With r2SCAN+rVV10, we obtain for the reaction Ru(EtCp)2 → Ru(EtCp)* + EtCp* (opening one of the surface's Si-N bonds; Ru(EtCp)2 = bis(ethylcyclopentadienyl)ruthenium) on amorphous Si3N4 with 4.3 F and 4.3 NH per nm² (1.16 nm² cell) (remark: its edge-sharing tetrahedra may be unusually reactive; one patch of a glass that a learned potential made; the slab has a lower form) a length of the new Ru-N bond in the product of 1.95 Å and a length of the new C-Si bond in the product of 1.89 Å.